m-HfO2(010) with TiN(001) top and bottom electrodes and 3.7 additional O atoms per nm², Hf atom (bonded to 7 O at 2.15 to 2.28 Å and 1 N at 2.19 Å; bonded to the added N; 3.1 Å into the monoclinic HfO2(010) from the electrode's outer plane) at N on O's site (2.1 Å into the monoclinic HfO2(010) from the electrode's outer plane) in a stack / r2SCAN ΔSCF (remark: atoms' shifts narrowly missed their lab check; one small model of the interface; the oxide's binding energies are probably too high) / Hf 4f BE shift vs. HfF4(g) (solid from E_F, gas from E_vac) -8.30 eV